DFT results

We ran Boltzmann equation in r2SCAN on Bi2Ta3Nb3S12 [#150] (temperature: 300) (remark: without scattering by electrons) and found that its lattice thermal conductivity (κ_xx + κ_yy + κ_zz)/3 at 300 K (r2SCAN, BTE) is 6.86 W/(m K), its κ_lat along the lowest-conductivity axis (T = 300 K, r²SCAN) is 2.22 W/(m K) and its maximum-to-minimum directional phonon thermal conductivity ratio at 300 K from the r²SCAN functional is 4.1.
We ran Boltzmann equation in r2SCAN on BeHfO3 [#167] (temperature: 300) and found that its lattice thermal conductivity (κ_xx + κ_yy + κ_zz)/3 at 300 K (r2SCAN, BTE) is 18.68 W/(m K), its κ_lat along the lowest-conductivity axis (T = 300 K, BTE, r²SCAN) is 18.47 W/(m K), its highest-to-lowest directional ratio of lattice thermal conductivity κ_l at 300 K obtained by solving the BTE with r2SCAN force constants is 1.03, its average frequency-normalised phonon linewidth at 300 K (Boltzmann transport, r2SCAN) is 1.16 % and its relative coherence contribution to the lattice thermal conductivity at 300 K (BTE, r2SCAN) is 1.53 %.